Simulation summary

Fe5Ga [C2/m, #12], +0.8% uniaxial strain along [010]; PET-OMat-S (machine-learned potential); strain energy 0.441 meV per atom; uniaxial tensile stress (negative in compression) 1.487 GPa
Au4Si [I-42m, #121], -4.5% uniaxial strain along [110]; HSE06 (remark: doubtful); strain energy 5.593 meV per atom
InAl3P2Sb2 [Cm, #8], +2.25% shear strain between [010] and [001]; PBEsol; strain energy 1.277 meV per atom; shearing stress 0.709 GPa
chalcopyrite AgAlSe2 [I-42d], +2% uniaxial strain along [100]; r²SCAN+D4; strain energy 1.085 meV per atom; uniaxial tensile stress (negative in compression) 0.732 GPa
cassiterite (SnO2), +2.4% shear strain between [001] and [110]; r²SCAN; strain energy 2.163 meV per atom; shearing stress 2.389 GPa
In6NP4As [R3, #146], -1% biaxial strain in the (0001) plane; r²SCAN+rVV10; strain energy 2.354 meV per atom; mean biaxial stress (tension positive) -1.603 GPa
SnGeSe4 [C2, #5], -2% uniaxial strain along [100]; r²SCAN; strain energy 0.492 meV per atom; uniaxial tensile stress (negative in compression) -0.245 GPa
InGaS2Se [Cm, #8], +2.25% biaxial strain in the (001) plane, other dimensions held; r²SCAN+SOC; strain energy 6.048 meV per atom; mean biaxial stress (tension positive) 1.619 GPa